Mg3Zn4CdS8 (space group Pm) / r2SCAN meta-GGA (remark: doubtful: it includes the strain energy of another functional's geometry) / energy of mixing ΔE$_{mix}$ (reference states: Mg$_{3}$Zn$_{5}$S$_{8}$ and Mg$_{3}$Cd$_{5}$S$_{8}$, both in space group Pm) 5.827 meV per atom